DFT results

Hf₂NbTe₆ (space group P3̄1m), P-31m order with 67% unlike pairs
functional: r2SCAN+D3(BJ)
volume: 29 Å³ per atom

FeCuGa₂ (space group P4/mmm), -2.4% uniaxial strain along [001]
functional: PBEsol
volume: 12 Å³ per atom

MgZn₃Hg₂Te₆ (space group C2), +0.8% biaxial strain in the (001) plane
functional: PBEsol
electron effective mass: 0.06 electron masses

Ti2Ni4InGa (space group P4/mmm)
functional: MS1
formation energy: -0.3 eV per atom